Computed values

1. C5SSc12 (C2/m): r2SCAN meta-GGA (remark: metallic, and in good metals electrons carry most of the heat) ratio of bulk modulus to shear modulus 2.01, longitudinal sound velocity vL 6.58 km/s, transverse sound velocity 3.60 km/s, Debye velocity 4.02 km/s, Debye temperature θD 454 K, minimum lattice thermal conductivity κ_min 1.1 W/mK
2. NiO12Sb3Sr4 (Im-3m): r2SCAN+U (remark: metallic, and in good metals electrons carry most of the heat) ratio of bulk modulus to shear modulus 1.74, longitudinal sound velocity vL 6.56 km/s, transverse sound velocity 3.75 km/s, Debye velocity 4.16 km/s, Debye temperature θD 524 K, minimum lattice thermal conductivity κ_min 1.4 W/mK
3. Bi3FeO7 (P21): r2SCAN+U ratio of bulk modulus to shear modulus 2.01, longitudinal sound velocity vL 4.44 km/s, transverse sound velocity 2.43 km/s, Debye velocity 2.71 km/s, Debye temperature θD 335 K, minimum lattice thermal conductivity κ_min 0.89 W/mK
4. O12Rh2Se4Sr (P2/m): r2SCAN meta-GGA ratio of bulk modulus to shear modulus 1.86, longitudinal sound velocity vL 4.70 km/s, transverse sound velocity 2.63 km/s, Debye velocity 2.93 km/s, Debye temperature θD 362 K, minimum lattice thermal conductivity κ_min 0.96 W/mK